{"formula": "free pair of neutral magnesium and rhenium atoms", "case": "lowest electronic state found, unrestricted calculation", "xc": "scalar-relativistic Hartree-Fock", "remark": "unlike r2SCAN's", "2M_S at R = 2.4 Å": 7, "2M_S at R = 2.6 Å": 7}
{"formula": "free pair of neutral magnesium and arsenic atoms", "case": "lowest electronic state found, unrestricted calculation", "xc": "scalar-relativistic r2SCAN", "2M_S at R = 1.8 Å": 1, "2M_S at R = 2 Å": 1, "2M_S at R = 2.2 Å": 1, "2M_S at R = 2.4 Å": 3}
{"formula": "free pair of neutral iodine and platinum atoms", "case": "lowest electronic state found, unrestricted calculation", "xc": "scalar-relativistic r2SCAN", "2M_S at R = 0.9 Å": 1, "2M_S at R = 1 Å": 1, "2M_S at R = 1.1 Å": 1, "2M_S at R = 1.2 Å": 1, "2M_S at R = 1.3 Å": 1, "2M_S at R = 1.4 Å": 1}
{"formula": "free pair of neutral nitrogen and arsenic atoms", "case": "lowest electronic state found, unrestricted calculation", "xc": "scalar-relativistic Hartree-Fock", "remark": "unlike r2SCAN's", "2M_S at R = 0.8 Å": 2}
{"formula": "free pair of neutral nitrogen and argon atoms", "case": "lowest electronic state found, unrestricted calculation", "xc": "scalar-relativistic r2SCAN", "2M_S at R = 1.4 Å": 1, "2M_S at R = 1.5 Å": 1, "2M_S at R = 1.6 Å": 1, "2M_S at R = 1.8 Å": 1, "2M_S at R = 2 Å": 3, "2M_S at R = 2.2 Å": 3}
{"formula": "free pair of neutral beryllium and titanium atoms", "case": "lowest electronic state found, unrestricted calculation", "xc": "scalar-relativistic r2SCAN", "2M_S at R = 0.3 Å": 0.00, "2M_S at R = 0.35 Å": 0.00, "2M_S at R = 0.4 Å": 0.00, "2M_S at R = 0.45 Å": 0.00, "2M_S at R = 0.5 Å": 0.00, "2M_S at R = 0.6 Å": 0.00}
{"formula": "neutral Sn atom interacting with a second neutral Sn atom in vacuum", "case": "lowest electronic state found, unrestricted calculation", "xc": "scalar-relativistic r2SCAN", "2M_S at R = 1.5 Å": 0.00, "2M_S at R = 1.6 Å": 0.00, "2M_S at R = 1.8 Å": 0.00, "2M_S at R = 2 Å": 0.00, "2M_S at R = 2.2 Å": 2, "2M_S at R = 2.4 Å": 2}
{"formula": "free pair of neutral helium and zirconium atoms", "case": "lowest electronic state found, unrestricted calculation", "xc": "scalar-relativistic CCSD(T)", "remark": "unlike r2SCAN's", "2M_S at R = 2 Å": 2, "2M_S at R = 2.2 Å": 2, "2M_S at R = 2.4 Å": 2}
{"formula": "free pair of neutral cadmium and barium atoms", "case": "lowest electronic state found, unrestricted calculation", "xc": "scalar-relativistic MP2", "remark": "less sure, as one determinant describes the pair poorly; unlike r2SCAN's", "2M_S at R = 0.6 Å": 2, "2M_S at R = 3.25 Å": 0.00}
{"formula": "free pair of neutral oxygen and potassium atoms", "case": "lowest electronic state found, unrestricted calculation", "xc": "scalar-relativistic r2SCAN", "2M_S at R = 0.8 Å": 1, "2M_S at R = 0.9 Å": 1, "2M_S at R = 1 Å": 1, "2M_S at R = 1.1 Å": 1, "2M_S at R = 1.2 Å": 1, "2M_S at R = 1.3 Å": 1}
{"formula": "free pair of neutral oxygen and sodium atoms", "case": "lowest electronic state found, unrestricted calculation", "xc": "scalar-relativistic Hartree-Fock", "remark": "unlike r2SCAN's", "2M_S at R = 0.35 Å": 5}
{"formula": "free pair of neutral silicon and titanium atoms", "case": "lowest electronic state found, unrestricted calculation", "xc": "scalar-relativistic LDA", "remark": "unlike r2SCAN's", "2M_S at R = 0.3 Å": 4, "2M_S at R = 1.3 Å": 0.00, "2M_S at R = 2 Å": 0.00}